DFT results

Formula	Symmetry	System	Method	Result
platinum nickel germanide PtNiGe2	Pmn21	(100) surface, film 5.5 angstroms in thickness	PBE	average nearest-neighbor distance 2.397 Å; geometric slab thickness excluding atomic radii 3.637 Å; shortest interatomic distance 2.327 Å
HfTiO4	I41/amd	(110) surface, 9.5 Å film	PBEsol	average nearest-neighbor distance 1.857 Å; geometric slab thickness excluding atomic radii 9.109 Å; shortest interatomic distance 1.783 Å
Sn4As3	R-3m	(10-11) surface, 10.6 Å film	PBEsol	average nearest-neighbor distance 2.741 Å; geometric slab thickness excluding atomic radii 9.839 Å; shortest interatomic distance 2.690 Å
manganese telluride MnTe	P63/mmc	(11-20) surface, film 4.0 angstroms in thickness	LDA	average nearest-neighbor distance 2.551 Å; geometric slab thickness excluding atomic radii 2.805 Å; shortest interatomic distance 2.547 Å
zinc-blende GaAs	F-43m	(110) surface, 8.1 Å film	PBE	average nearest-neighbor distance 2.470 Å; geometric slab thickness excluding atomic radii 6.616 Å; shortest interatomic distance 2.456 Å
TiAu	-	(110) film, about 7 Å thick, with Pd for the outermost Au	PBEsol	average nearest-neighbor distance 2.609 Å; height difference Δz between the highest and lowest atoms 5.614 Å; nearest-neighbor distance between a substituted site and the rest of the film 2.534 Å
barium chloride BaCl2	P-62m	(10-10) surface, film 13.9 angstroms in thickness	PBEsol	average nearest-neighbor distance 3.044 Å; geometric slab thickness excluding atomic radii 12.51 Å; shortest interatomic distance 2.940 Å
cadmium zinc selenide CdZn2Se3	Imm2	(010) surface, film 6.2 angstroms in thickness	PBE	average nearest-neighbor distance 2.475 Å; geometric slab thickness excluding atomic radii 4.660 Å; shortest interatomic distance 2.430 Å
rock-salt ScN	Fm-3m	(001) surface, film 9.0 angstroms in thickness	PBE	average nearest-neighbor distance 2.194 Å; geometric slab thickness excluding atomic radii 6.677 Å; shortest interatomic distance 2.184 Å
SnGeS2	Pmc21	atomically thin sheet, 2-layer-thick film	rVV10	average nearest-neighbor distance 2.528 Å; height difference Δz between the highest and lowest atoms 8.336 Å; average spacing between neighboring layers 5.550 Å
CdGeN2	P3m1	(11-20) surface, 6.6 Å film	PBEsol	average nearest-neighbor distance 1.900 Å; geometric slab thickness excluding atomic radii 5.615 Å; shortest interatomic distance 1.745 Å
β-cristobalite SiO2	I-42d	(110) surface, 8.9 Å film	PBE	average nearest-neighbor distance 1.597 Å; geometric slab thickness excluding atomic radii 8.346 Å; shortest interatomic distance 1.527 Å